Within optB88-vdW on rev-vdW-DF2 geometries, an ordered monolayer of the carboxylic acid C13H23F3O2 (R-COOH → RCOO* + H*, R = 12,12,12-trifluorododecyl, H* on a surface anion) on uncoated AlN(10-10) substrate (remark: not checked against measurements; a small difference, which magnifies errors) is found to have a reaction energy per additional molecule as coverage goes from 2.59 to 3.24 nm⁻² (negative if favourable) of -6.4 eV and a reaction energy per additional molecule as coverage goes from 3.24 to 4.32 nm⁻² (negative if favourable) of -3.7 eV.
Within r²SCAN, a Zn atom (bonded to 5 O; 3.71 Å from the defect) at interstitial H (charge +1; as a hydroxyl; nearest metals Zn at 2.4 Å, Zn at 2.5 Å, Zn at 2.5 Å, In at 2.6 Å and In at 2.7 Å) in amorphous In-Ga-Zn-O (In:Ga:Zn = 5:1:3) (remark: not checked against measurements; a learned potential made the glass; the structure isn't a minimum in HSE06; includes a lasting rearrangement of the glass; without the cell's charged background, about 0.2 eV higher per unit of positive charge; with the core hole its sign may differ) is found to have an initial-state Zn 1s core-level binding energy shift relative to the Zn average in the defect-free film of -0.04 eV and an initial-state Zn 1s core-level shift (CLS) from the same atom's binding energy in the pristine structure of -0.10 eV.
Within PBEsol on HSE06 geometries, the (Nb_Hf–V_O) defect complex in monoclinic hafnium(IV) oxide (charge -3, spin 1, on the O site with 3 Hf at a mean 2.08 Å, about C1 symmetry, nucleus: Hf with 6 O at 2.11 to 2.46 Å and 1 Nb at 2.78 Å, 2.78 Å from the atom with the most spin) (remark: the ground state is unsure) is found to have a site spin magnetisation (Voronoi-cell integration) of 0.111 electrons.
Co on Ti's site in anatase TiO2 (I41/amd) (charge +1, spin 1, about Cs symmetry, nucleus: O with 1 Co at 1.77 Å and 2 Ti at 2.01 Å, 1.77 Å from the atom with the most spin) was studied in PBEsol on HSE06 geometries (remark: a lower, rearranged state exists; another electronic state than HSE06's), where its ¹⁷O Fermi contact term equals -4.47 MHz, its ¹⁷O anisotropic HFCC A_aniso (A∥ = A_iso + 2A_aniso) equals -14.5 MHz, its ¹⁷O nuclear quadrupole coupling e²Qq/h equals -4.39 MHz and its site spin magnetisation (Voronoi-cell integration) equals 0.160 electrons.
Within optB88-vdW//rev-vdW-DF2, the step HCHO* → HCO* + H* on hfac-precovered Ru(0001) (1.3 hfac/nm²) (1.59 nm² cell, hfac: hexafluoroacetylacetonate) (remark: the same calculation in rev-vdW-DF2 missed its lab check on clean surfaces' barriers) is found to have an E_a from the adsorbed reactant of 0.20 eV and a reverse reaction barrier with respect to separately adsorbed products of 0.53 eV.
An F atom (bonded to Ta; F-Ta 1.85 Å; one of 2 alike) of intact adsorbed TaF5 on Ir(111), with a quarter layer of O in fcc hollows (2×2) (coverage 0.98 per nm²) was studied in PBEsol ΔSCF on r2SCAN+rVV10 geometries (remark: its lab check passed, but had no case like this; a bond of the surface opens), where its binding energy of the F 1s photoemission line (zero at the Fermi level, calibrated using one measured line) equals 684.31 eV.
Within r²SCAN, O_i in a-In-Zn-O (In:Zn = 5:1) (charge -2, as an oxide ion, with O bonded to In at 2.01 Å, In at 2.09 Å, In at 2.09 Å) (remark: a learned potential made the glass) is found to have a largest harmonic vibrational wavenumber with only the defect atoms free to move of 660 cm⁻¹ and a QTAIM charge of that O atom of -1.25 e.
Within r2SCAN on HSE06 geometries, the (P_Si–Ti_Si) defect complex in β-trisilicon tetranitride (charge -2, spin 1/2, about C1 symmetry, nucleus: Ti with 4 N at 1.93 to 1.99 Å, part of the defect and with the most spin) (remark: transition-metal guests' couplings missed their lab check; much of the isotropic part may be the PAW potential's error; the orbital term is left out, and may be large; in a test radical the isotropic part was over 25% off the all-electron value) is found to have a ⁴⁷Ti Fermi contact term a_iso of 14.2 MHz.